Simulation summary

When the reaction MoHCp(CO)3* → MoHCp(CO)2* + CO* on Mo(110) precovered with 9.1 CO per nm² (1.75 nm² cell) is calculated with harmonic transition-state theory on RPBE//rev-vdW-DF2 (remark: the saddle has no imaginary mode on a rigid slab; any barrier to entering the layer is left out; may be too fast, as any rise to the separated fragments isn't counted), the log₁₀ of the reaction probability per gas-surface collision at 300 °C, without blocking by the layer is -5.0.